AuY$_2$Zn [Pmma, orthorhombic] / OFR2 (remark: doubtful: it includes the strain energy of another functional's geometry) / E$_{form}$ -0.6 eV per atom
BLiSe$_2$ [I-42d, tetragonal] / HSE06 / median optical transition energy 6.860 eV